Calculated properties

Task: estimate the HSE result for the (1 1 0) facet of MoV5 (C2/m, monoclinic) (t_film = 11.0 Å).
Answer: electronic density of states near the Fermi level (within about 0.2 eV) 0.934 states/eV per atom

Task: estimate the r2SCAN+rVV10 result for Zn-site Sn (site 3 of 4) in MgO3Zn2 (Amm2, orthorhombic) (1 of 8 replaced).
Answer: unit-cell parameter a 4.377 angstrom, cell length b 3.449 angstrom, unit-cell edge length c 18.40 angstrom, average of the 5 shortest interatomic distances from the doping site 2.254 angstrom and ΔV_atom/V_atom 4.144 %

Task: estimate the optPBE-vdW result for vanadium-site Bi in O4ScV (C2/c, monoclinic) (1 of 4 replaced).
Answer: substitutional energy 6.43 eV

Task: estimate the r2SCAN+rVV10+SOC result for Hf2NTi2 (Cmmm, orthorhombic).
Answer: electronic density of states near the Fermi level (within about 0.4 eV) 0.730 states/eV per atom

Q: What does GW (G0W0 from r2SCAN) give for LiZrPdAl (F-43m)?
A: The theoretical largest energy gap near the Fermi level is 1.179 eV and the theoretical energy separation between the highest filled and lowest empty states is 1.179 eV.

Task: estimate the HSE result for the (0 0 1) facet of Co2Mo (Cmcm, orthorhombic) (t_film = 4.1 Å).
Answer: magnetic moment 1.32 Bohr magnetons per atom

Q: What does PBEsol+D3 give for a two-dimensional (2D) nanosheet of In2S5Zn2 (R3m, rhombohedral) (2 monolayers) (remark: doubtful)?
A: The work function is 7.19 eV.

Task: estimate the r²SCAN result for BaGa4Mg (P6/mmm, hexagonal).
Answer: mean atomic volume 22.8 Å³/atom

Task: estimate the HSE result for a neutral Sc-on-Ir antisite in CuIrSc2 (Fm-3m, cubic) (32-atom supercell).
Answer: electronic density of states near the Fermi level (within about 0.4 eV) 0.450 states/eV per atom

Task: estimate the HSEsol result for the (010) surface of Sc4BBrCl4 (C2/m) (5.3 Å film).
Answer: electronic density of states near the Fermi level (within about 0.2 eV) 0.300 states/eV per atom

Task: estimate the vdW-DF3-opt1 result for the (11-20) surface of Ti3NbC2N2 (R3m) (7.6 Å film).
Answer: theoretical electronic band gap 0.00 eV

Task: estimate the DFT-LDA result for the (1 0 0) facet of Co3Fe2Ni4 (C2/m, monoclinic) (t_film = 10.0 Å).
Answer: electronic density of states near the Fermi level (within about 0.2 eV) 1.255 states/eV per atom, spin polarization near E_F -67.15 % and largest local magnetic moment (spin contribution) 2.593 Bohr magnetons

Q: What does r²SCAN give for Co-site Mn in B2CoFeNi2 (Cm, monoclinic) (1 of 6 replaced)?
A: The electronic density of states near the Fermi level (within about 0.4 eV) is 0.638 states/eV per atom, the spin polarization near E_F is -56.57 %, the net spin magnetization integrated over the cell is 28.09 Bohr magnetons and the largest local magnetic moment (spin contribution) is 3.016 Bohr magnetons.

Task: estimate the GGA-PBEsol result for AsMo2P (Pmc21, orthorhombic).
Answer: mean atomic volume 15.0 Å³/atom

Task: estimate the HSE result for AsGa2InP2 (P3m1, trigonal).
Answer: theoretical largest energy gap near the Fermi level 1.495 eV and theoretical energy separation between the highest filled and lowest empty states 1.495 eV

Q: What does r²SCAN give for the (0001) facet of AgAu2Zn4 (R-3m, rhombohedral) (t_film = 13.8 Å)?
A: The E_surf is 0.92 J/m².